DFT results

formula; symmetry; case; theory; remark; result
amorphous oxide with a metal composition of In:Ga:Zn = 2:1:1; -; "Zn atom (bonded to 4 O; 3.49 Å from the defect) at an O vacancy (charge +2; the missing O was bonded to 2 Ga and 1 Zn; nearest metals Zn at 2.0 Å, Ga at 2.2 Å, Ga at 2.3 Å, Ga at 2.5 Å and Ga at 3.3 Å)"; r²SCAN; "such values missed their lab check; a learned potential made the glass"; "electric quadrupole interaction constant C_Q(⁶⁷Zn) 5.6 MHz; asymmetry η_Q of the quadrupole coupling tensor 0.63"
an isolated pair of neutral Al and Sc atoms; -; lowest electronic state found, spin-unrestricted; scalar-relativistic r²SCAN; -; "expectation value of S² at a separation of 0.15 Å 2.01; expectation value of S² at a separation of 0.2 Å 2.00; expectation value of S² at a separation of 0.25 Å 2.00; expectation value of S² at a separation of 0.3 Å 2.00; expectation value of S² at a separation of 0.35 Å 0.00; expectation value of S² at a separation of 0.4 Å 0.00"
H interstitial in low-density amorphous InGaZnO4 (4.75 g/cm³); -; realization no. 5 of the 168-atom cell; HISS; "a learned potential made the glass; the activation energy is too high, to judge by measurements"; macroscopic migration barrier, highest saddle on the easiest long-range path minus deepest-site energy, q = +1 1.62 eV
amorphous In-Ga oxide (In:Ga = 1:1); -; O atom (neighbours Ga at 1.84 Å (which has 4 O), Ga at 1.86 Å (4 O), In at 2.17 Å (5 O)), defect-free, quenched sample 3, 1 eV broadening, energy scale calibrated to ZnO's measured peak; r²SCAN with half a core hole; "not checked against measurements; a learned potential made the glass"; "O K-edge absorption intensity at the top of peak 1 of 2 (as a cross section) 1.22 Mb; X-ray absorption cross-section σ at the 2nd of 2 O K-edge peaks 0.98 Mb"
gaseous Zr(OMe)3(SMe); -; name: (methanethiolato)trimethoxozirconium; PBE0-D3(BJ)//ωB97X-D3(BJ); not checked against measurements; "ionisation energy (vertical) 8.23 eV; AIE 7.80 eV"
Si-site C at the (101) twin boundary in NiSi (MnP structure type); -; most compressed Si substitutional site, solute coverage 1/1.01 nm⁻²; r²SCAN; not checked against measurements; segregation energy relative to a substitutional site in bulk NiSi (negative = favorable segregation) -0.35 eV
boron–scandium pair on the gallium sublattice at the 180-degree (10-10) domain wall in wurtzite-type GaN; -; zigzag inversion domain boundary (IDB*), charge state q = 0, defect at fractional coordinates (0.333, 0.667, 0) and (-0.667, -0.333, 0) of the non-polar parent cell, one defect per 99 Å² of wall, planar wall motion; HSE06 on r²SCAN+rVV10 geometries; not checked against measurements; "overall energy barrier for the domain wall to pass the defect, easier direction 3.695 eV; E_a for domain-wall motion past the defect (overall, hard direction) 3.695 eV; energy barrier for moving the defect-free domain wall over the same wall area 3.425 eV"
α-AlF3(01-12) + 1 AlF3; -; reaction Al(NMe2)* + F* + HNMe2(g) → Al(NMe2)2* + HF(g) at the added Al atom (originally bonded to 5 F), cell area 1.92 nm²; r²SCAN+rVV10; not checked against measurements; ΔE_uptake of the ligand 0.85 eV
B1 MgO; -; P-for-Mg substitution (P_Mg), q = +3, n_def = 1 × 10²⁰ cm⁻³, no scattering by free carriers; HSE06 (partly with r²SCAN force constants) + T-matrix and Boltzmann transport; the same calculation in r2SCAN missed its lab check on dopants that give free carriers; "⟨τ_ph-def⁻¹⟩ at 2 THz (mass difference only) 0.0072 ns⁻¹; ⟨τ_ph-def⁻¹⟩ at 3 THz (mass difference only) 0.041 ns⁻¹; ⟨τ_ph-def⁻¹⟩ at 4 THz (mass difference only) 0.16 ns⁻¹; ⟨τ_ph-def⁻¹⟩ at 6 THz (mass difference only) 1.5 ns⁻¹; ⟨τ_ph-def⁻¹⟩ at 8 THz (mass difference only) 15 ns⁻¹; ⟨τ_ph-def⁻¹⟩ at 12 THz (mass difference only) 5.0 ns⁻¹"
HfO2 (polar orthorhombic, No. 29) doped with Y and Ta on 6.25% and 6.25% of the cation sites respectively; -; (001)-oriented film, ε = 0% (biaxial), one Hf28Y2Ta2O64 special quasirandom structure, monodomain, x1 along the long cell axis, x3 along P referenced to fluorite; r²SCAN; not checked against measurements; "second-order elastic constant C11 370 GPa; second-order elastic constant C22 407 GPa; second-order elastic constant C33 399 GPa; second-order elastic constant C23 131 GPa; second-order elastic constant C13 108 GPa; second-order elastic constant C12 142 GPa"
amorphous oxide with a metal composition of In:Ga:Zn = 1:3:6; -; "O atom (bonded to 1 In, 1 Ga and 1 Zn; 3.98 Å from the defect) at an O vacancy holding one H (charge -1; as H on metal; the missing O was bonded to 1 Ga and 2 Zn; nearest metals Ga at 1.5 Å, Zn at 1.7 Å, Zn at 1.8 Å, Zn at 2.7 Å and Ga at 3.3 Å)"; LAK on r²SCAN geometries; "such values missed their lab check; a learned potential made the glass; metals trap two of the electrons, and in HSE06 such forms are almost never as stable as charge +1"; ¹⁷O NMR quadrupolar coupling parameter C_Q 5.08 MHz
Ge; Fd-3m; in shear on (001) along [110], other stresses relaxed; r²SCAN; -; "length of the most stretched Ge–Ge bond at 0% shear strain 2.460 angstrom; length of the most stretched Ge–Ge bond at 1.4% shear strain 2.468 angstrom; length of the most stretched Ge–Ge bond at 3.5% shear strain 2.481 angstrom; length of the most stretched Ge–Ge bond at 7% shear strain 2.505 angstrom; length of the most stretched Ge–Ge bond at 10.5% shear strain 2.530 angstrom; length of the most stretched Ge–Ge bond at 14% shear strain 2.554 angstrom"
second transition state in the aqueous cleavage of the B-N bond of B(OH)2-NHBH2 (a cluster model of boron nitride) by water (helped by H3PO4); -; "3 further explicit waters, etchant at 1 mol/L, associative path; at this point: 2 H transfers"; B3LYP-D4/C-PCM; -; "length of the B–N bond to the leaving group 1.589 angstrom; imaginary frequency magnitude 1044 cm⁻¹"
BHOC(CH3)(CHC(CH3)(O)) adsorbed on the Mo (321) facet; -; -; rev-vdW-DF2; -; "Bader charge on the adsorbate (net) -1.64 e; ΔWF on adsorption, 1.11 nm² per adsorbate -0.32 eV; wavenumber of the stiffest harmonic adsorbate mode 3082 cm⁻¹"
one V adatom on unsupported graphene with a hexagonal hexavacancy, one whole carbon ring taken out; -; -; RPBE on r²SCAN+rVV10 geometries; the same calculation in r2SCAN+rVV10 missed its lab check; "binding energy at the global-minimum site with respect to the free atom, positive if bound 7.58 eV; energy of the lowest-energy site referenced to the adatom on the pristine sheet -6.92 eV"
rutile TiO2; P42/mnm; K on Ti's site, with the pure elements as reservoirs; HSE; "a hybrid suits this metal reservoir poorly; not checked against measurements"; "midgap formation energy 9.45 eV; q minimizing the formation energy E_f(q) at E_F = E_g/2 above the VBM -3 e; energy of formation for net charge +1 with the electron chemical potential at the VBM 10.81 eV; energy of formation for net charge -1 with the electron chemical potential at the VBM 12.12 eV; energy of formation for net charge -3 with the electron chemical potential at the VBM 14.57 eV"
CH2C(CH)O(ads) → CH2CCH(ads) + O(ads) on Si-terminated NiSi2(111); -; -; harmonic transition-state theory on RPBE//rev-vdW-DF2; -; "log10(k_f/s⁻¹) at 200 °C 2.8; log10(k_f/s⁻¹) at 300 °C 4.7; log10(k_f/s⁻¹) at 400 °C 6.1; log10 of the backward rate constant in site⁻¹ s⁻¹ at 300 °C and unit coverages 6.5"
1,2,4-triazole adsorbed on amorphous Al2O3 with 7.2 OH per nm²; -; adsorbed without dissociation, 0.90/nm²; r²SCAN+rVV10; "one small patch, and a learned potential made the glass; the surface is metastable, as it has a lower form"; "Bader charge on the adsorbate (net, positive for electron loss) -0.02 e; adsorption-induced vacuum level shift -0.29 eV"
w-Al0.67Sc0.33N with Mg at 6.25% of the metal sites and charge-balancing vacancies at 2.08% of the N sites; -; fully relaxed, one Al29Sc16Mg3N47 SQS, uniform switching through the layered hexagonal (P6_3/mmc) structure; GGA-PBEsol; -; switched charge density along c divided by two (P_s) 100.8 μC/cm²
half-Heusler MgPdSb; -; monocrystalline with (110) top facet, current flow along [1-10], zero surface specularity; r²SCAN + a Boltzmann size-effect model; "not checked against measurements; its bulk resistivity comes from a calculation that missed its lab check"; "resistivity at 295 K for a film thickness of 5 nm 18.7 μΩ cm; resistivity at 295 K for a film thickness of 10 nm 14.8 μΩ cm; resistivity at 295 K for a film thickness of 20 nm 12.6 μΩ cm"
wz-AlN:Zn,Ge with 4.17% Zn and 4.17% Ge as percentages of all cation sites; -; unstressed, disorder represented by a single Al44Zn2Ge2N48 quasirandom cell; r²SCAN+rVV10; -; "ECN(Al) 4.0; mean bond length around Al 1.888 angstrom; ECN(Zn) 4.0; mean bond length around Zn 2.018 angstrom; ECN(Ge) 4.0; mean bond length around Ge 1.873 angstrom"
clean Rh(111); -; "surface Rh atom (bonded to 9 Rh, and to 2 Si of the adsorbate; 0.2 Å above the adsorbate-free surface's top heavy atom) beside reacted Si2H6 (split into H2Si2 (on Rh) and 4 × H (on Rh)), θ = 1.01 nm⁻²"; r²SCAN on r²SCAN+rVV10 geometries; other products may be lower; "Q_Bader of Rh (ground state) -0.61 e; net Bader charge of the core-ionized rhodium atom, core-hole charge included -0.58 e"
dissociation of adsorbed NH2N into adsorbed NH2 and N on Ni(111); -; -; optB88-vdW//rev-vdW-DF2; the same calculation in rev-vdW-DF2 missed its lab check; intrinsic activation energy of the surface step, from the adsorbed reactant 0.82 eV
Mn_Mo+V_Se defect complex in free-standing 2H-MoSe2 single layer; -; -; HSE; "may be a broken-symmetry spin state; such sites, shapes and spins missed their lab check"; "total spin magnetisation (q = +1) 2 Bohr magnetons; total spin magnetisation (q = -1) 2 Bohr magnetons; total spin magnetisation (q = -2) 3 Bohr magnetons"
Cl-terminated Si0.5Ge0.5(100)-(2×1) (one Cl per dimer atom); -; reaction AsH3 → AsH2* + H*, surface cell area 1.22 nm², p = 10 Pa; transition-state theory on ωB97M-V//r²SCAN+rVV10; "r2SCAN+rVV10 missed its lab check on sticking probabilities; one random arrangement of the alloy; with estimated vibrations"; log10 of the rate constant from the adsorbed state in s⁻¹ at 250 °C -6.3
gas-phase reaction Nb(CH3)3Cl2 → Nb(CH2)(CH3)Cl2 + CH4; -; -; PBE0-D3(BJ); the same calculation in ωB97M-V missed its lab check on main-group barriers; "enthalpy of activation at 298 K for a single step 140.4 kJ mol⁻¹; ΔS‡(298 K, 1 bar), single step -2 J/(mol K)"
TiN(100) (clean surface); -; "bis(cyclopentadienyl)dihydridomolybdenum adsorbed on a full inhibitor layer of aniline (bound by aniline → C6H6N* + ½ H2; 4.5 per nm²), less one molecule per cell,, supercell area of 1.78 nm²"; r²SCAN+rVV10; not checked against measurements; ΔE_ads for the molecularly adsorbed state (negative = stable) -0.52 eV
beta-Si3N4; -; Re-for-Si substitution (Re_Si), ground-state structure at each charge state q; HSE; "the supercell may bias an open shell's anisotropy; not checked against measurements"; "ε(0/-1) − E_VBM at ΔV/V = -1.5% (hydrostatic) 3.489 eV; ε(0/-1) − E_VBM at ΔV/V = +1.5% (hydrostatic) 3.456 eV; CTL (0/-1) referenced to the valence band edge, -2% in-plane biaxial strain on (001) 3.522 eV; CTL (0/-1) referenced to the valence band edge, +2% in-plane biaxial strain on (001) 3.415 eV; Fermi level above E_V at which the stable charge state changes between 0 and -1, for the lowest-energy defect orientation at -1% strain under uniaxial stress along [100] 3.498 eV; Fermi level above E_V at which the stable charge state changes between 0 and -1, for the lowest-energy defect orientation at +1% strain under uniaxial stress along [100] 3.446 eV"
gaseous AsI3; -; name: arsenic triiodide; binary-encounter-Bethe (BEB) theory on Hartree-Fock orbitals with an ωB97M-V threshold; not checked against measurements; "total electron ionization cross section at 70 eV 18.8 Å²; total electron ionization cross section at 100 eV 17.1 Å²; total electron ionization cross section at 200 eV 12.3 Å²; total electron ionization cross section at 500 eV 6.67 Å²; total electron ionization cross section at 1000 eV 3.92 Å²"
complex of one oxygen vacancy and 2 fluorine atoms near the a-HfO2/a-InGa3Zn2O8 interface; -; 1.4 angstroms inside the InGa3Zn2O8 (amorphous) from interface 1; HISS; "one site in one model; includes a wider rearrangement of the stack; a lower structure may be missing; not checked against measurements"; "ΔE_pass relative to F2 molecules, E_F at mid-gap of a-InGa3Zn2O8 (negative = exothermic) -3.85 eV; passivation energy from 2 HF with H2 as by-product, negative when exothermic, Fermi level mid-gap in amorphous InGa3Zn2O8 2.23 eV"
gas-phase ligand exchange MoH2Cp2 + AlCl3 → MoH2CpCl + AlCpCl2; -; -; transition-state theory with Eckart tunneling on PW6B95-D3(BJ)//ωB97X-D3(BJ); "not checked against measurements; the pair may be trapped as a complex"; "common logarithm of the high-pressure limiting rate coefficient in cm³ molecule⁻¹ s⁻¹ at 100 °C -31.2; common logarithm of the high-pressure limiting rate coefficient in cm³ molecule⁻¹ s⁻¹ at 200 °C -26.1; common logarithm of the high-pressure limiting rate coefficient in cm³ molecule⁻¹ s⁻¹ at 300 °C -23.5; common logarithm of the high-pressure limiting rate coefficient in cm³ molecule⁻¹ s⁻¹ at 400 °C -22.1"
Ti2N; P42/mnm; Ge migration by the vacancy mechanism, on Ti's site, paired with a vacancy of Ti; PBEsol on r²SCAN geometries; the same calculation in r2SCAN missed its lab check; activation energy of diffusion at a fixed vacancy concentration 1.51 eV